DFT results

Crystal; Space group; Case; Method; Density of states within about 0.2 eV of the Fermi level [states/eV per atom]
TiBi₂AlO₆; R3̄, no. 148; (0001) biaxial strain, ε∥ = +2.4%, ε⊥ = 0; LDA; 0.290